First-principles data

When Mg2CdP2 [P3m1] is calculated with GLLB-SC, the electron effective mass is 0.28 m0. When TiSi2C3 [P3m1] (+1% biaxial strain in the (10-10) plane, other dimensions held) is calculated with r2SCAN, the energy relative to the unstrained structure is 3.416 meV atom⁻¹ and the average in-plane normal stress (+ tensile, − compressive) is 4.914 GPa. When Sc3Ag2Zn [P4/mmm] is calculated with PBEsol, the C33 is 116.3 GPa, the C44 is 55.94 GPa, the Voigt-Reuss-Hill Poisson ratio ν_VRH is 0.313, the longitudinal sound speed in the polycrystalline material is 4.778 km/s, the transverse acoustic velocity vT in polycrystalline form is 2.491 km/s and the θD from elastic constants is 311.6 K. When Nb2Pt [I4/mcm] (+0.8% biaxial strain in the (001) plane) is calculated with PBEsol, the mean density of states in a window of roughly ±0.2 eV centred on EF is 0.948 states/eV per atom, the energy relative to the unstrained structure is 3.008 meV atom⁻¹ and the average in-plane normal stress (+ tensile, − compressive) is 3.501 GPa. When ZrZnCu [P-6m2] (on the lattice of ZrAuCu) is calculated with HSE06, the theoretical E_gap is 0.00 eV. We ran HISS on Sn2SiGe2 [R3m] (at 2 GPa) and found that its mean density of states in a window of roughly ±0.2 eV centred on EF is 0.032 states/eV per atom. We ran optB88-vdW on CaZn2SiGe [Cmcm] and found that its mean density of states in a window of roughly ±0.4 eV centred on EF is 0.252 states/eV per atom. We ran r2SCAN on Nb2W3Cr4 [P-3m1] and found that its V/N is 14.4 Å3/atom. We ran PBEsol on WMo2 [P4/nmm] (on the lattice of TaMo2) and found that its electron-phonon resistivity at 300 K is 7.0 micro-ohm cm. When MgCdHgSe3 [P-4m2] is calculated with PBEsol, the theoretical Eg (direct) is 0.465 eV. When K2SnTeO6 [R3] is calculated with r2SCAN, the ΔHf is -1.67 eV/atom. When antiperovskite Ca3SnO is calculated with r2SCAN (remark: doubtful: the gap is so narrow that the bands may be crossed or inverted), the theoretical E_gap is 0.14 eV.